First-principles data

Formula & Space group & Case & Method & Remark & Result \\
\hline
S on Ge's site in free-standing monolayer GeS (puckered) & - & - & HSE06 & the same atoms are lower as another defect; a charge is only barely stable; such values missed their lab check & transition level above valence band (+1/0) 0.13 eV; transition level below conduction band (+1/0) 2.33 eV; transition level relative to the vacuum level (+1/0) -5.46 eV \\
N on O's site in amorphous In-Ga-Zn oxide (In:Ga:Zn = 3:1:2) & - & at an O site originally bonded to In at 2.03 Å, In at 2.05 Å, In at 2.08 Å & HISS & a learned potential made the glass; not checked against measurements, and a related check on crystals missed; one site in one model & transition level below conduction band (+1/-1) 1.30 eV; transition level above valence band (+1/-1) 1.81 eV \\
hydroxylated monoclinic ZrO2(-111), with 2.3 terminal OH, 2.3 bridging OH and 2.3 H2O per nm² & - & reaction O-H* + GaMe3 → O-GaMe2* + CH4 (first ligand exchange), 1.33 nm² cell & ωB97M-V//r2SCAN+rVV10 & r2SCAN+rVV10 missed its lab check on barriers; other bonds change too & activation barrier (from the adsorbed state) 0.88 eV; overall barrier (largest rise from any state to a later one, desorption included) 0.88 eV \\
SnO2 (P42/mnm) with Bi on 2.08% of the Sn sites (5.7×10²⁰ cm⁻³) & - & periodic array of neutral dopants, at the undoped r2SCAN lattice, no spin-orbit coupling & TASK on r2SCAN geometries & not checked against measurements & band velocity relative to the undoped band's (corrected for the array's band folding, conduction band, at the level that one electron per dopant would reach) 0.94; spectral weight kept by the unfolded band (conduction band, at the level that one electron per dopant would reach) 84 %; share of the band on Bi (conduction band, at the level that one electron per dopant would reach) 1.9 %; share of the band on the replaced atom before doping (conduction band, at the level that one electron per dopant would reach) 1.2 % \\
amorphous SiBCN with 8% H (modelled as Si28B24N54C8H10) & - & one Ar atom, at one cell's bottleneck, in a ring of 4 Si, 3 B and 7 N atoms, centred 1.73 Å from the nearest atom of the undisturbed glass, closest contact Ar to H 2.07 Å & rev-vdW-DF2 on r2SCAN+rVV10 geometries & not checked against measurements; the glass is a bond-switching model & barrier to permeation (highest point of the easiest path through the glass, relative to the free gas) 4.20 eV; barrier to diffusion (highest point of the easiest path through the glass, relative to the lowest site) 4.28 eV \\
NbN & P-6m2 & Cu migration by the vacancy mechanism, on N's site, paired with a vacancy of N, rich limits set by the pure elements or spontaneous vacancies, ignoring other compounds & r²SCAN & this method missed its lab check; diffusion in real samples may be far faster & activation energy of diffusion with equilibrium vacancies (Nb-rich) 4.19 eV; activation energy of diffusion with equilibrium vacancies (N-rich) 6.85 eV \\
zinc-blende AlP & - & $\mathrm{Cl_{P}}$, charge +2, no free-carrier scattering, 1e20 defects/cm³ & HSE06 (partly with r2SCAN force constants) + T-matrix and Boltzmann transport & the same calculation in r2SCAN missed its lab check on dopants that give free carriers; the defect's scattering is probably a little low & lattice thermal conductivity at 300 K (with only the defect's force-constant change) 51.0 W/(m K) \\
alpha-Al$_{2}$O$_{3}$ & - & $\mathrm{N_{O}}$–$\mathrm{Vac_{O}}$, charge +2, spin 1/2, about C1 symmetry, nucleus: Al with 4 O at 1.75 to 1.96 Å and 1 N at 1.86 Å, 1.86 Å from the atom with the most spin & HSE06 & the isotropic part lacks core polarization & principal ²⁷Al hyperfine value (smallest in size) -29.7 MHz; principal ²⁷Al hyperfine value (middle in size) -32.5 MHz; principal ²⁷Al hyperfine value (largest in size) -33.2 MHz \\
GaN & - & $\mathrm{Au_{Ga}}$ & DD-RSH-CAM & spin-orbit coupling matters here, and is left out; less sure for a partly filled d or f shell & transition level above valence band (+1/0) 1.25 eV; transition level below conduction band (+1/0) 2.39 eV; transition level above valence band (0/-1) 1.92 eV; transition level below conduction band (0/-1) 1.71 eV; transition level above valence band (-1/-2) 2.56 eV; transition level below conduction band (-1/-2) 1.07 eV \\
monoclinic (P21/c) ZrO2 with Al on 12.5% of the cation sites and F on 6.25% of the anion sites & - & stress-free, one quasi-random Zr28Al4O60F4 cell & r2SCAN+rVV10 & not checked against measurements & shortest edge of the pseudocubic cell 5.097 Å; middle edge of the pseudocubic cell 5.120 Å; longest edge of the pseudocubic cell 5.349 Å \\
gas-phase dissociative ionization e⁻ + InMe3(NMe3) → InMe3 + NMe3⁺ + 2 e⁻ & - & - & ωB97M-V//ωB97X-D3(BJ) & not checked against measurements & thermochemical threshold energy at 0 K 8.57 eV \\
Σ35 (513)[11-2] symmetric tilt grain boundary in CsCl-type NiAl & - & - & PBEsol + Landauer transport & the same calculation in r2SCAN missed its lab check on pure metals' clean boundaries & specific resistance 0.715 fΩ m²; mean electron reflection probability 42.5 %; Landauer conductance per area 0.5948 ×10¹⁵ S/m² \\
a-In–Ga–Zn–O with cation ratio In:Ga:Zn = 1:3:2 & - & O atom (neighbours Ga at 1.89 Å (which has 4 O), Zn at 1.97 Å (4 O), Ga at 2.01 Å (5 O), In at 2.23 Å (5 O); 3.13 Å from the defect) at an O vacancy (charge +2; the missing O was bonded to 2 In and 1 Zn; nearest metals In at 2.2 Å, In at 2.5 Å, Zn at 2.7 Å, Ga at 3.4 Å and Ga at 3.5 Å) & r2SCAN with half a core hole & such values missed their lab check; a learned potential made the glass; includes a lasting rearrangement of the glass & shift of the onset of the O K-edge absorption (relative to the same atom without the defect) -0.46 eV; shift of the centroid of the O K-edge absorption (relative to the same atom without the defect) -0.42 eV \\
c-BAs & - & $\mathrm{P_{B}}$, neutral, 1e20 defects/cm³ & PBEsol (partly with r2SCAN force constants) + T-matrix and Boltzmann transport & the same calculation in r2SCAN missed its lab check; rough, as its electronic state depends on the k-points; the force constants are rough & reduction of the lattice thermal conductivity at 300 K 92 %; added thermal resistivity at 300 K 8.9 m K/kW \\
cleavage of the Ga–O bond by H$_{3}$PO$_{4}$ in water for the GaF$_{2}$(H$_{2}$O)-OGa(OH)$_{2}$(H$_{2}$O) cluster model of Ga$_{2}$O$_{3}$ & - & 3 further explicit waters, etchant at 1 mol/L, a path on which the metal first binds the new group & r2SCAN-D4/SMD//B3LYP-D4 & this method missed its lab check; the change with temperature is unreliable; the metal has fewer neighbors than in many solids, so may react far more easily than its film; the metal may hold too few waters; ωB97M-V's barriers on metals are below measured ones; forms with a further bridge, which can be much lower, were left out & log10 of the Eyring rate per bond in s⁻¹ (80 °C, 1 mol/L of etchant) 6.8; log10 of the Eyring rate per bond in s⁻¹ (160 °C, 1 mol/L of etchant) 7.8 \\
wurtzite AlN with Si replacing Al at the 180° domain wall on (10$\bar{1}$0) & - & the zigzag inversion boundary IDB*, charge +1, one defect per 185 Å² of wall & r2SCAN+rVV10 & - & shortest bond of Si (at its best place at the wall) 1.76 Å; Bader charge of Si (at its best place at the wall) 3.16 e; shortest bond of Si (in its preferred domain) 1.77 Å; Bader charge of Si (in its preferred domain) 3.15 e \\